Compound & Case & Theory & Remark & Result \\
\hline
methylated amorphous SiO2 (a model of SiOCH), with 2.8 Si-CH3 and 1.4 OH per nm² & bis(ethylcyclopentadienyl)ruthenium adsorbed on a full inhibitor layer of HCOOH (bound by HCOOH + OH* → CHO2* + H2O; 1.4 per nm²), less one molecule per cell,, 1.45 nm² cell & transition-state theory on ωB97M-V//r2SCAN+rVV10 & not checked against measurements; one patch of a glass that a learned potential made; the slab may have a lower form; with estimated vibrations & Arrhenius activation energy of molecular desorption (250 °C) 0.63 eV; log10 of the rate constant of molecular desorption in s⁻¹ (150 °C) 10.7; log10 of the rate constant of molecular desorption in s⁻¹ (250 °C) 12.2 \\
amorphous Al2O3 with 7.2 OH per nm² & isopropoxodimethylaluminium adsorbed on a full inhibitor layer of acetylacetone (enol) (bound by Hacac + OH* → C5H7O2* + H2O; 3.6 per nm²), 1.11 nm² cell & transition-state theory on optB88-vdW//r2SCAN+rVV10 & not checked against measurements; one patch of a glass that a learned potential made; the slab has a lower form; with estimated vibrations & Arrhenius activation energy of molecular desorption (250 °C) 1.69 eV; log10 of the rate constant of molecular desorption in s⁻¹ (150 °C) 1.3; log10 of the rate constant of molecular desorption in s⁻¹ (250 °C) 5.2; log10 of the rate constant of molecular desorption in s⁻¹ (350 °C) 7.8 \\
amorphous Si3N4 with 4.3 NH2 and 4.3 NH per nm² & MoCl5 adsorbed on a full inhibitor layer of butylamine (bound by BuNH2 → C4H11N*; 1.7 per nm²), less one molecule per cell,, 1.16 nm² cell & transition-state theory on r2SCAN+rVV10 & not checked against measurements; a better pose may have been missed; one patch of a glass that a learned potential made; the slab has a lower form; with estimated vibrations & Arrhenius activation energy of molecular desorption (400 °C) 1.86 eV; log10 of the prefactor of molecular desorption in s⁻¹ (400 °C) 19.1; log10 of the rate constant of molecular desorption in s⁻¹ (250 °C) 1.2; log10 of the rate constant of molecular desorption in s⁻¹ (400 °C) 5.2; log10 of the rate constant of molecular desorption in s⁻¹ (550 °C) 7.7 \\
a-HfO2 with a surface OH coverage of 6.7 per nm² & tetrakis(dimethylamido)hafnium adsorbed on a full inhibitor layer of acetylacetone (enol) (bound by Hacac + OH* → C5H7O2* + H2O; 3.3 per nm²), less one molecule per cell,, slab cell with a surface area of 1.19 nm² & transition-state theory on HSE06-D3(BJ)//r2SCAN+rVV10 & not checked against measurements; one patch of a glass that a learned potential made; with estimated vibrations & Arrhenius activation energy of molecular desorption (250 °C) 0.71 eV; log10 of the rate constant of molecular desorption in s⁻¹ (150 °C) 10.7; log10 of the rate constant of molecular desorption in s⁻¹ (250 °C) 12.3 \\
clean W(110) surface & tetrakis(tert-butoxo)hafnium adsorbed on a full inhibitor layer of acetylacetone (enol) (bound by Hacac → C5H7O2* + ½ H2; 2.7 per nm²), less one molecule per cell,, slab cell with a surface area of 1.48 nm² & transition-state theory on r2SCAN+rVV10 & not checked against measurements; with estimated vibrations & Arrhenius activation energy of molecular desorption (250 °C) 0.96 eV; log10 of the prefactor of molecular desorption in s⁻¹ (250 °C) 20.8; log10 of the rate constant of molecular desorption in s⁻¹ (150 °C) 9.3; log10 of the rate constant of molecular desorption in s⁻¹ (250 °C) 11.6; log10 of the rate constant of molecular desorption in s⁻¹ (350 °C) 13.0 \\
clean Ru(0001) surface & HfCl4 adsorbed on a full inhibitor layer of diethyl sulfide (bound by Et2S → C2H5S* + C2H5*; 2.5 per nm²), slab cell with a surface area of 1.57 nm² & transition-state theory on r2SCAN+rVV10 & not checked against measurements; the inhibitors move aside, over an unknown barrier; with estimated vibrations & Arrhenius activation energy of molecular desorption (250 °C) 1.65 eV; log10 of the prefactor of molecular desorption in s⁻¹ (250 °C) 17.6; log10 of the rate constant of molecular desorption in s⁻¹ (150 °C) -2.1; log10 of the rate constant of molecular desorption in s⁻¹ (250 °C) 1.7; log10 of the rate constant of molecular desorption in s⁻¹ (350 °C) 4.2 \\